Crystal  Symmetry  Case  Functional  Remark  Ionisation energy [eV]
monoclinic Bi$_{3}$Sb$_{3}$Se$_{4}$Te$_{5}$  Cm, #8  sheet, 2L  r²SCAN+D3(BJ)-ATM  doubtful  5.01